DFT results

| formula | space group | method | remark | result |
|---|---|---|---|---|
| SrZnSn | P63/mmc | r2SCAN | - | energy of formation -0.62 eV per atom |
| HfRuCoSi | F-43m | PBEsol | without LO-TO splitting | top optical phonon 255 cm⁻¹ |